Computed values

| compound | functional | remark | Ti–C bond distance in the adsorbate [Å] |
|---|---|---|---|
| Ti(HCl)(NH2)CpCl2 adsorbed on N/Ti-terminated TiN(100) | rev-vdW-DF2 | some starts fell apart, so it may be short-lived | 2.40 |